Calculated properties

At the PET-MAD-S 1.6 (machine-learned potential) level, the (11-20) face of trigonal CaAlAs (calcium aluminum arsenide) (No. 156) (7.9 Å film) shows an E_surf of 0.75 J m⁻².
According to PBEsol, the (100) face of monoclinic HfWNi4 intermetallic (No. 12) (7.8 Å film) has an E_surf of 2.62 J m⁻².
According to PBE, the (0001) face of 4H-silver (4.7 Å film) has an E_surf of 0.86 J m⁻². When Ag (Fm-3m) is measured, the mean surface energy is 1.14 J/m² (crystal-vapour).
According to MACE-MPA-0 (machine-learned potential), the (10-10) face of hexagonal LaNiZn intermetallic (No. 189) (12.3 Å film) has an E_surf of 1.04 J m⁻².
According to MS2, the (110) face of cubic HgTe (mercury telluride) (No. 216) (11.5 Å film) (remark: doubtful: it includes the strain energy of another functional's geometry) has an E_surf of 0.17 J m⁻².
According to PET-OMAD-S (machine-learned potential), the (010) surface of GeSi2N4 (P21/m) (5.9 Å film) has an E_surf of 2.47 J m⁻².
At the rVV10 level, the (110) surface of TaNbRu2 (P4/mmm) (8.6 Å film) (remark: doubtful: it includes the strain energy of another functional's geometry) shows an E_surf of 2.55 J m⁻².
According to MACE-MPA-0 (machine-learned potential), the (110) face of monoclinic SrCu2N2 (strontium copper nitride) (No. 10) (7.5 Å film) has an E_surf of 0.32 J m⁻².
According to MACE-MPA-0 (machine-learned potential), the (100) face of orthorhombic ordered W0.5Mo0.5 (No. 65) (9.5 Å film) has an E_surf of 3.63 J m⁻².
At the r²SCAN level, the (10-10) face of hexagonal ZrN (zirconium nitride) (No. 194) (11.1 Å film) shows an E_surf of 2.21 J m⁻².
According to LDA, the (010) face of monoclinic BiSb3Se2Te4 (No. 8) (6.3 Å film) (remark: doubtful: it includes the strain energy of another functional's geometry) has an E_surf of 0.42 J m⁻².
At the PBEsol level, the (010) surface of Zr2NbN3 (Immm) (9.1 Å film) (remark: doubtful: it includes the strain energy of another functional's geometry) shows an E_surf of 1.65 J m⁻².
At the r2SCAN+D3(BJ)-ATM level, the (010) face of monoclinic In3AlGaAs5 (indium aluminum gallium arsenide) (No. 8) (8.4 Å film) (remark: doubtful: it includes the strain energy of another functional's geometry) shows an E_surf of 0.73 J m⁻².
At the PBE level, the (001) face of huebnerite manganese tungstate (7.5 Å film) (remark: doubtful: it includes the strain energy of another functional's geometry) shows an E_surf of 1.08 J m⁻².
According to rev-vdW-DF2, the (001) face of FeB-type titanium monosilicide (7.4 Å film) (remark: doubtful: it includes the strain energy of another functional's geometry) has an E_surf of 2.70 J m⁻².
According to PBE, the (11-20) face of CuPt-ordered Ga0.5Al0.5As (No. 160) (4.0 Å film) (remark: doubtful: it includes the strain energy of another functional's geometry) has an E_surf of 0.51 J m⁻².
According to PBEsol, the (11-20) surface of MgCd3SSe3 (R3m) (8.5 Å film) has an E_surf of 0.38 J m⁻².
According to PBEsol, the (100) face of D022 niobium trialuminide (7.6 Å film) has an E_surf of 2.21 J m⁻².
At the PBEsol level, the (001) face of orthorhombic Cu3Zn2 intermetallic (No. 71) (20.0 Å film) (remark: doubtful: it includes the strain energy of another functional's geometry) shows an E_surf of 1.75 J m⁻².
According to PBE+D3(BJ), the (001) face of theta-alumina (No. 12) (16.4 Å film) (remark: doubtful: it includes the strain energy of another functional's geometry) has an E_surf of 1.93 J m⁻². Measurements on Al2O3 (phase not stated) find a mean surface energy of 0.905 J/m² (face).
According to AM05, the (0001) face of corundum-type titanium(III) oxide (4.7 Å film) has an E_surf of 1.26 J m⁻².
At the MACE-MPA-0 (machine-learned potential) level, the (0001) face of corundum-type indium oxide (7.2 Å film) shows an E_surf of 1.07 J m⁻².
At the PBEsol level, the (001) face of orthorhombic NiAl2 intermetallic (No. 71) (4.0 Å film) (remark: doubtful: it includes the strain energy of another functional's geometry) shows an E_surf of 1.73 J m⁻².
At the r2SCAN+D3(BJ) level, the (001) face of body-centered tetragonal indium (11.2 Å film) (remark: doubtful: it includes the strain energy of another functional's geometry) shows an E_surf of 0.56 J m⁻². Experiment gives In (I4/mmm) a mean surface energy of 0.674 J/m² (high temperature, near melting point).
At the PET-OMat-S (machine-learned potential) level, the (11-20) face of trigonal Al2Cu intermetallic (No. 164) (5.7 Å film) shows an E_surf of 1.09 J m⁻².
At the r²SCAN level, the (11-20) face of rhombohedral ordered Mg0.25Zn0.75O (No. 160) (4.8 Å film) shows an E_surf of 1.27 J m⁻².
According to PET-OMat-S (machine-learned potential), the (010) face of orthorhombic CoAuSi2 (cobalt gold silicide) (No. 26) (12.0 Å film) has an E_surf of 1.18 J m⁻².
According to PBEsol, the (010) face of orthorhombic Ti2TaMo3 intermetallic (No. 65) (4.6 Å film) has an E_surf of 2.58 J m⁻².
According to revPBE, the (110) face of Nb (niobium) (9.4 Å film) (remark: doubtful: it includes the strain energy of another functional's geometry) has an E_surf of 1.98 J m⁻². When Nb (Im-3m) is measured, the mean surface energy is 2.1 J/m² (high temperature, near melting point).
According to PBE, the (100) face of orthorhombic FeSbAs (No. 31) (7.6 Å film) (remark: doubtful) has an E_surf of 1.13 J m⁻².
According to SevenNet-0 (machine-learned potential), the (100) surface of BaFe2OS2 (Pmmn) (5.8 Å film) has an E_surf of 0.39 J m⁻².
According to PBEsol, the (11-20) face of trigonal ordered Ga0.75Al0.25As (No. 156) (8.0 Å film) has an E_surf of 0.63 J m⁻².